1. ordered Ga$_{0.8}$Al$_{0.2}$As$_{0.8}$Sb$_{0.2}$ [R3m, rhombohedral], neutral aluminum antisite on the gallium site (site 4 of 4), 30-atom supercell, referenced to the pure elements: PET-OMAD-S (machine-learned potential) E$_{form}$ -0.23 eV
2. Pt$_{3}$Pd$_{5}$ [R$\bar{3}$m, rhombohedral], neutral platinum antisite on the palladium site (site 1 of 3), 32-site supercell, μ_Pt at the Pt-rich limit: SevenNet-0 (machine-learned potential) E$_{form}$ -0.07 eV
3. BaLaAuTe$_{3}$ [P2$_{1}$/m, monoclinic], neutral tellurium vacancy (next to 3 Au, 2 Ba and 1 La), 24-atom supercell, referenced to the pure elements: PBEsol+D3 (remark: doubtful: it includes the strain energy of another functional's geometry) E$_{form}$ 2.01 eV
4. Hf$_{2}$Ta$_{3}$Mo$_{3}$C$_{8}$ [P1, triclinic], neutral tantalum antisite on the hafnium site (site 1 of 2), 32-atom supercell, referenced to the pure elements: PET-MAD-S 1.6 (machine-learned potential) E$_{form}$ 0.78 eV
5. HfMo2O8, neutral O vacancy (2-fold site) in a sheet, 33-atom cell, from the pure elements: DFT-r2SCAN E$_{form}$ 5.42 eV
6. ZrRhPdAl [I$\bar{4}$m2, tetragonal], neutral zirconium antisite on the rhodium site, 32-atom supercell, referenced to the pure elements: DFT-PBEsol E$_{form}$ 2.31 eV
7. NbCo$_{4}$Ag [F$\bar{4}$3m, cubic], neutral silver vacancy, 24-atom supercell, referenced to the pure elements: DFT-HSE06 (remark: doubtful: it includes the strain energy of another functional's geometry) E$_{form}$ 1.48 eV
8. intermetallic NdFe₄Al₈ [I4/mmm, #139], neutral Fe-on-Al antisite (FeAl) (14-fold site), 26-atom cell, from the pure elements: DFT-PBEsol E$_{form}$ 0.96 eV
9. ordered CdS$_{0.25}$Se$_{0.5}$Te$_{0.25}$ [R3m, rhombohedral], neutral cadmium vacancy (site 5 of 8), 48-atom supercell, referenced to the pure elements: DFT-r2SCAN E$_{form}$ 3.84 eV
10. Pb$_{3}$SnSe$_{3}$Te [Amm2, orthorhombic], neutral selenium vacancy (next to 4 Pb and 2 Sn), 32-atom supercell, referenced to the pure elements: MS2 (remark: doubtful: it includes the strain energy of another functional's geometry) E$_{form}$ 2.41 eV
11. HfMn$_{4}$Ga [F$\bar{4}$3m, cubic], neutral gallium antisite on the hafnium site, 24-atom supercell, referenced to the pure elements: DFT-PBEsol E$_{form}$ 1.90 eV
12. ordered Sn$_{0.125}$Ge$_{0.6875}$Si$_{0.1875}$ [Pm, monoclinic], neutral silicon vacancy (next to 1 Ge, 1 Si and 2 Sn), 32-atom supercell, referenced to the pure elements: BEEF-vdW (remark: doubtful: it includes the strain energy of another functional's geometry) E$_{form}$ 0.85 eV
13. Ba2LaCo2TaO8 [P4/mmm], neutral Ba vacancy, 28-atom cell, from the pure elements: vdW-DF2 (remark: doubtful: it includes the strain energy of another functional's geometry) E$_{form}$ 5.06 eV
14. ordered In$_{0.875}$Ga$_{0.125}$Se$_{0.75}$S$_{0.25}$ [P1, triclinic], neutral gallium antisite on the indium site (site 6 of 7), 32-atom supercell, referenced to the pure elements: r2SCAN+rVV10 (remark: doubtful: it includes the strain energy of another functional's geometry) E$_{form}$ 0.12 eV
15. ZrNbRh$_{6}$ [P6$_{3}$/mmc, hexagonal], neutral zirconium vacancy, 48-atom supercell, referenced to the pure elements: TM (remark: doubtful: it includes the strain energy of another functional's geometry) E$_{form}$ 5.67 eV
16. Hf$_{2}$RuSi$_{2}$ [P4/mbm, tetragonal], neutral native silicon interstitial, 30-atom supercell, referenced to the pure elements: BLYP (remark: doubtful: it includes the strain energy of another functional's geometry) E$_{form}$ 2.47 eV
17. Ge$_{7}$Si$_{4}$C$_{3}$ [R3m, rhombohedral], neutral germanium vacancy (site 2 of 7), 42-atom supercell, referenced to the pure elements: DFT-r2SCAN E$_{form}$ 1.61 eV
18. K2PbSSe [P-1], neutral S-on-Se antisite, 30-atom cell, from the pure elements: LAK (remark: doubtful: it includes the strain energy of another functional's geometry) E$_{form}$ -0.10 eV
19. ZrRuPdGa [I-4m2], neutral Ru-on-Ga antisite, 32-atom cell, from the pure elements: r2SCAN+SOC E$_{form}$ 1.80 eV
20. Ag4Cu3 [R3m], neutral Ag interstitial, 28-atom cell, Ag-rich: DFT-PBEsol E$_{form}$ 2.09 eV
21. Hf$_{3}$Ti$_{7}$Ga$_{3}$Sb$_{3}$ [P$\bar{6}$2m, hexagonal], neutral gallium antisite on the antimony site, 32-atom supercell, referenced to the pure elements: r2SCAN+SOC (remark: doubtful: it includes the strain energy of another functional's geometry) E$_{form}$ 0.15 eV
22. Sc$_{2}$Ir$_{5}$B$_{2}$Si [P4/mbm, tetragonal], neutral scandium vacancy, 40-atom supercell, referenced to the pure elements: DFT-r2SCAN E$_{form}$ 4.04 eV
23. Pb$_{2}$Cd$_{2}$SnSe$_{5}$ [C2/m, monoclinic], neutral tin antisite on the selenium site (next to 6 Pb), 30-atom supercell, referenced to the pure elements: PET-OMat-S (machine-learned potential) E$_{form}$ 2.61 eV
24. La2Pd3ZnGe4 [P-4m2], neutral Pd vacancy (4-fold site), 30-atom cell, from the pure elements: BEEF-vdW (remark: doubtful: it includes the strain energy of another functional's geometry) E$_{form}$ 1.79 eV
25. ordered AlAs$_{0.6}$Sb$_{0.4}$ [R3m, rhombohedral], neutral aluminum antisite on the antimony site (site 2 of 2), 40-atom supercell, referenced to the pure elements: optB88-vdW (remark: doubtful: it includes the strain energy of another functional's geometry) E$_{form}$ 1.68 eV
26. Sc$_{3}$AuO [I4/mcm, tetragonal], neutral oxygen vacancy, 30-atom supercell, referenced to the pure elements: DFT-HSE06 (remark: doubtful: it includes the strain energy of another functional's geometry) E$_{form}$ 6.71 eV
27. PtNi$_{2}$Sn$_{4}$ [R$\bar{3}$m, rhombohedral], neutral tin vacancy (10-fold site), 28-atom supercell, referenced to the pure elements: r2SCAN+SOC (remark: doubtful: it includes the strain energy of another functional's geometry) E$_{form}$ 1.37 eV
28. Ta$_{4}$CuGa [I422, tetragonal], neutral copper vacancy, 24-atom supercell, referenced to the pure elements: MACE-MPA-0 (machine-learned potential) E$_{form}$ 1.62 eV
29. PdCr$_{2}$Te$_{4}$ [I4$_{1}$/amd, tetragonal], neutral palladium antisite on the tellurium site, 28-atom supercell, referenced to the pure elements: DFT-PBEsol E$_{form}$ 2.59 eV
30. MgTi$_{3}$C [Pm$\bar{3}$m, cubic], neutral magnesium antisite on the titanium site, 40-atom supercell, referenced to the pure elements: r2SCAN+D3(BJ)-ATM E$_{form}$ 1.31 eV
31. Sc$_{5}$Rh$_{2}$Au [Fmmm, orthorhombic], neutral scandium antisite on the rhodium site, 32-atom supercell, referenced to the pure elements: MACE-MPA-0 (machine-learned potential) E$_{form}$ 3.13 eV
32. LaPt$_{3}$PdB [P$\bar{3}$1m, trigonal], neutral boron vacancy, 36-atom supercell, referenced to the pure elements: PET-OMAD-S (machine-learned potential) E$_{form}$ 0.78 eV